DFT-PBEsol predicts that Zr3O in R-3c has a formation energy of -1.5 eV per atom.
DFT-r2SCAN predicts that MgGa<sub>2</sub>Te<sub>4</sub> in R-3m, rhombohedral (remark: doubtful: it includes the strain energy of another functional's geometry) has a formation energy of -0.6 eV per atom.
MACE-MPA-0 (machine-learned potential) gives Fe<sub>6</sub>PdPt<sub>3</sub>Ni<sub>4</sub> in P1, triclinic a formation energy of -0.1 eV per atom.
DFT-PBEsol gives TiTa<sub>2</sub>Nb<sub>3</sub>Ge<sub>3</sub> in R3, rhombohedral a formation energy of 0.0 eV per atom.
SCAN+rVV10 predicts that SrCa<sub>2</sub>Zn<sub>2</sub> in Cmmm, orthorhombic (remark: doubtful: it includes the strain energy of another functional's geometry) has a formation energy of -0.2 eV per atom.
vdW-DF3-opt1 predicts that Cu<sub>2</sub>SiSe<sub>4</sub> in I-42m, tetragonal (remark: doubtful: it includes the strain energy of another functional's geometry) has a formation energy of -0.2 eV per atom.
DFT-PBEsol gives Ag8InGaSn2Sb4 in Fmm2 a formation energy of 0.1 eV per atom.
DFT-r2SCAN predicts that Ag<sub>2</sub>ZnAsSe<sub>4</sub> in I-4, tetragonal has a formation energy of -0.2 eV per atom.
DFT-HSE06 predicts that MnCu<sub>3</sub>Te<sub>4</sub> in P-43m, cubic (remark: doubtful: it includes the strain energy of another functional's geometry) has a formation energy of -0.2 eV per atom.
DFT-r2SCAN gives In5GaSb6 in C2 a formation energy of -0.2 eV per atom.
DFT-r2SCAN predicts that TaW<sub>3</sub>Mo<sub>4</sub> in P2/m, monoclinic has a formation energy of 0.0 eV per atom.
DFT-PBEsol gives Mg2SiGeP2As2 in C2 a formation energy of -0.3 eV per atom.